Compound; Symmetry; Case; Theory; Result
orthorhombic Ba2Mg2B2TeO10; Cmce; at 300 K; DFT (r2SCAN); "κ_L along a 4.0 W/m-K; phonon thermal conductivity along b 3.1 W/m-K; κ_L along c 2.5 W/m-K"
tetragonal MnPtHfO6; P42nm; -; r²SCAN+U and HSE06; ε(0) 17